When the reaction HCOOH* → COOH* + H* on Rh(111) precovered with 1.9 (MeCp) per nm² (1.57 nm² cell) is calculated with RPBE//rev-vdW-DF2 (remark: not checked against measurements), the reaction energy E<sub>rxn</sub>, non-interacting separate adsorbates is -0.50 eV.

We ran rev-vdW-DF2 on the elementary step CCHCHCHCHC* + O* → CCHCHCHCC* + OH* on Ir(100) (remark: not checked against measurements) and found that its reaction energy E<sub>rxn</sub>, non-interacting separate adsorbates is -0.36 eV.

When the dissociation of adsorbed CH<sub>3</sub>N(CH)CH<sub>3</sub> into adsorbed CH<sub>3</sub>N(CH)CH<sub>2</sub> and H on the Al/Ru-terminated RuAl(110) surface is calculated with optB88-vdW//rev-vdW-DF2 (remark: not checked against measurements), the reaction energy E<sub>rxn</sub>, non-interacting separate adsorbates is -0.04 eV.

We ran rev-vdW-DF2 on the dissociation of adsorbed CoH(PF<sub>3</sub>)<sub>2</sub> into adsorbed Co(PF<sub>3</sub>)<sub>2</sub> and H on the Co/Si-terminated CoSi<sub>2</sub>(110) surface (remark: this method puts whole depositions too far uphill) and found that its reaction energy E<sub>rxn</sub>, non-interacting separate adsorbates is 0.08 eV.